Computed values

| formula | space group | case | functional | remark | result |
|---|---|---|---|---|---|
| FeHf2LiO6 | R3, No. 146 | - | PBEsol | doubtful | hole effective mass (harmonic mean over directions) 3.211 m_0 |
| Bi2Sb2S3Se3 | Pmc21 | sheet, 2 layers | rVV10 | - | hole effective mass (harmonic mean over directions) 0.539 m_0 |
| Cl2SiSr3 | Immm, No. 71 | - | r²SCAN | doubtful: the gap is so narrow that the bands may be inverted | hole effective mass (harmonic mean over directions) 0.306 m_0 |
| CsK2I2Br | Cmmm | - | PBEsol | doubtful | hole effective mass (harmonic mean over directions) 1.026 m_0 |
| Bi3K4S4SbSe4 | Cm, No. 8 | - | PBEsol | doubtful | hole effective mass (harmonic mean over directions) 1.532 m_0 |
| CrCsTe2 | R-3m, No. 166 | - | HSE06 | - | hole effective mass (harmonic mean over directions) 0.346 m_0; largest atomic spin magnetic moment 3.531 μ_B |
| BaO8TiV2 | P-3m1, No. 164 | - | PBEsol | doubtful | hole effective mass (harmonic mean over directions) 2.167 m_0 |
| AuBr4Cs5 | I4/mmm, No. 139 | - | PBEsol | - | hole effective mass (harmonic mean over directions) 0.832 m_0; Voigt–Reuss–Hill shear modulus 5.44 GPa; Hill Young's modulus E_H 14.19 GPa; C11 19.04 GPa; C12 13.50 GPa |